Calculated properties

- Ga₃In₄P₆As [Imm2, #44], Sn_{P} center (site 6 of 6), on 1 of 12 sublattice sites: AM05 (remark: doubtful: it includes the strain energy of another functional's geometry) energy of substitution 1.56 eV
- AuIr₂Y₃Mg₃, (101̄0)-oriented film, approximately 13 Å thick, indexed in the unit cell of the ordered structure: HSE12s density of electronic states g(E) within roughly 0.2 eV on either side of the Fermi level 0.546 states/eV per atom
- Bi₇La₃, (010)-oriented film, thickness ~13 Å, Sn replacing the outermost Bi atoms: rev-vdW-DF2 (remark: doubtful) density of electronic states g(E) within roughly 0.2 eV on either side of the Fermi level 0.628 states/eV per atom
- In₇MgSr₂ [P4̄m2, #115], neutral Srᵢ center, 40-atom supercell: MS-PBEl density of electronic states g(E) within roughly 0.4 eV on either side of the Fermi level 0.339 states/eV per atom
- ScY₃La₁₂ [P4/mmm, #123], neutral V_{Y} center (site 2 of 2), 32-atom supercell: r2SCAN meta-GGA average outward displacement of the defect's nearest neighbors -0.077 Å, greatest distance moved by any host atom 1.182 Å
- BiZr₂Sc [Cmcm, #63], (001) surface, 8.5 Å thin film: r2SCAN meta-GGA avg. NN distance rNN 3.005 Å, vertical distance between the film's topmost and bottommost nuclei 6.865 Å, minimum atomic pair distance r_min 2.981 Å
- InSc₂YN₄ [C2/m, #12], Lu_{Sc} center (site 2 of 3), on 1 of 12 sublattice sites: rev-vdW-DF2 theoretical widest band gap in the vicinity of the Fermi level 0.743 eV, theoretical HOMO-LUMO energy gap ΔEHL 0.743 eV
- CdZn2S3 [Imm2], Ag substituting for Cd, 1 in 5: DFT-LDA (remark: doubtful: it includes the strain energy of another functional's geometry) energy of substitution 1.84 eV
- AlAg₂Ti, (110)-oriented film, ~8 Å thick: WC highest spin moment of any atom 1.196 Bohr magnetons
- Mg3Si2 [P43212], (100) surface, 10.4 Å film: MS-PBEl workfunction 3.45 eV
- CoMo₄Nb₅ [P4/mmm, #123]: DFT (PBEsol) compression modulus 228 GPa
- Pb7SnS6Se2 [P-1], Cu substituting for Pb (next to 5 S and 1 Se), 1 in 14: DFT (PBEsol) energy of substitution 1.39 eV
- rock-salt cadmium sulphide [Fm3̄m, #225], Sb_{Cd} center, 25% Sb-doped: DD-r²SCANH (remark: doubtful) net spin magnetic moment per cell 0.333 Bohr magnetons, highest spin moment of any atom 0.217 Bohr magnetons
- PtRu₄ [P6₃/mmc, #194], Pd_{Pt} center, 25% Pd-doped: r2SCAN meta-GGA density of electronic states g(E) within roughly 0.4 eV on either side of the Fermi level 0.923 states/eV per atom
- Sn₂Ni₃ [R3̄m, #166]: HSE06 hybrid DFT density of electronic states g(E) within roughly 0.2 eV on either side of the Fermi level 0.405 states/eV per atom
- YHOSe [P21/m], (100) surface, 15.4 Å film: r²SCAN+D3(BJ)-ATM surface energy σ 0.65 J/m²
- VKS₂O₈ [R3̄, #148], neutral Oᵢ center, 36-atom supercell: DFT (PBEsol) net spin magnetic moment per cell 4 Bohr magnetons, highest spin moment of any atom 1.345 Bohr magnetons
- RhKSeS [C2/m, #12]: r2SCAN meta-GGA transverse acoustic velocity vT in polycrystalline form 2.694 km/s, Debye temperature from elastic constants 320.5 K
- ZnCuAuRh [F4̄3m, #216]: HSE12s density of electronic states g(E) within roughly 0.2 eV on either side of the Fermi level 0.146 states/eV per atom
- Si₃CSn₂ [Cm, #8]: PET-OMAD-S (machine-learned potential) (remark: without LO-TO splitting) maximum zone-center phonon frequency (no LO-TO splitting) 758 1/cm
- MgHgTe2 [Pmn21]: DFT (PBEsol) (remark: without LO-TO splitting) maximum zone-center phonon frequency (no LO-TO splitting) 261 1/cm
- CaGeSeO₆ [P312, #149]: DFT (PBEsol) elastic stiffness c33 145.1 GPa, elastic stiffness c44 49.14 GPa, Voigt-Reuss-Hill Poisson ratio ν_VRH 0.276, polycrystalline longitudinal sound velocity 6.729 km/s, transverse acoustic velocity vT in polycrystalline form 3.746 km/s, Debye temperature from elastic constants 548.4 K
- M-type LuTaO4 [C2/c], P substituting for O (3-fold site), 1 in 16: r2SCAN meta-GGA net spin magnetic moment per cell 1 Bohr magnetons, highest spin moment of any atom 0.434 Bohr magnetons
- Hf₃S₅Te [P3m1, #156], As_{S} center (site 3 of 5), on 1 of 20 sublattice sites: r2SCAN meta-GGA density of electronic states g(E) within roughly 0.4 eV on either side of the Fermi level 0.175 states/eV per atom
- Zn₂Au₂LaMg [P3̄m1, #164], (112̄0) surface, 8.9 Å thin film: r2SCAN meta-GGA density of electronic states g(E) within roughly 0.2 eV on either side of the Fermi level 0.543 states/eV per atom
- Ge9C [Cm], (010) surface, 5.8 Å film: HSE03 density of electronic states g(E) within roughly 0.2 eV on either side of the Fermi level 0.266 states/eV per atom
- Cu₂Rh₅Mn [I4/mmm, #139], (100) surface, 9.4 Å thin film: r2SCAN meta-GGA (remark: doubtful) density of electronic states g(E) within roughly 0.2 eV on either side of the Fermi level 1.248 states/eV per atom, spin polarization near the Fermi level 35.99 %, highest spin moment of any atom 4.228 Bohr magnetons
- Pd₄LaCaGe₂ [P6̄m2, #187], (112̄0) surface, 10.9 Å thin film: r2SCAN meta-GGA density of electronic states g(E) within roughly 0.2 eV on either side of the Fermi level 0.607 states/eV per atom
- ordered InAs₀.₇₅Sb₀.₂₅ [Pmm2, #25], Ge_{In} center (next to 4 As), on 1 of 16 sublattice sites: r2SCAN meta-GGA theoretical HOMO-LUMO energy gap ΔEHL 0.000 eV
- Cs2PtP2 [Cmcm], neutral P vacancy, 30-atom cell: r2SCAN meta-GGA (remark: doubtful: a missing or small moment may come from starting with too little spin, or none) theoretical widest band gap in the vicinity of the Fermi level 0.372 eV, theoretical HOMO-LUMO energy gap ΔEHL 0.000 eV
- CuLaO₃ [Ama2, #40], (010) surface, 12.7 Å thin film: HSE06 hybrid DFT theoretical bandgap 2.04 eV
- Ga₂PdRhLa [P4/nmm, #129], (100) surface, 4.3 Å thin film: HSE06 hybrid DFT theoretical bandgap 0.00 eV